First-principles data

[PBEsol] Nb2TiVS2O6 (Amm2) (remark: doubtful: the cell and its end members may not have kept one structure): energy of mixing ΔE_mix (reference states: Nb2TiVO8 and Nb2TiVS8, both in space group Cmmm) = 128.7 meV atom⁻¹